HSE gives Sb_Te (site 3 of 7) in Cd3 Te7 Zn4 (space group P1, No. 1) (1 out of 14) a calculated largest gap near EF of 1.409 eV and a calculated energy gap between occupied and unoccupied states of 0.000 eV.
r²SCAN predicts that V_Mg^× (site 3 of 3) in Mg3 Pd4 Y1 (space group P4/mmm, No. 123) (32 atoms per supercell) has an electronic DOS in a window of about ±0.4 eV centered on the Fermi energy of 0.389 states/eV per atom.